Calculated properties

GGA-PBEsol gives a V_In (q = 0) center in a sheet of GaInTe2 (36-atom supercell, elemental reference states) an energy of formation of 2.5 eV. optB88-vdW gives a sheet of MoSeTe in P-3m1, no. 164 (2L) an electron affinity (EA) of 4.6 eV. PET-OMat-S (machine-learned potential) gives InGaNAs in R3m a VRH shear modulus G of 14.72 GPa, an E_Hill of 41.13 GPa, a C11 of 70.56 GPa, a C12 of 53.38 GPa, a C13 of 61.61 GPa and a C33 of 143.5 GPa. PET-MAD-S 1.6 (machine-learned potential) gives the HfSe4Ti (110) surface in I4_1/amd, no. 141 (12.5 Å thick film) a surface energy per unit area of 0.3 J m-2.